Computed values

Task: estimate the r2SCAN+rVV10 result for C7H11N3O2S (P-1).
Answer: minimum H–N interatomic distance 1.01 Å, minimum C–H interatomic distance 1.09 Å, minimum C–O interatomic distance 1.23 Å, minimum C–N interatomic distance 1.32 Å, minimum C–C interatomic distance 1.41 Å and minimum C–S interatomic distance 1.74 Å

Q: What does r²SCAN give for CdReO4F (C2/m)?
A: The minimum Re–O interatomic distance is 1.73 Å and the minimum Cd–F interatomic distance is 2.16 Å.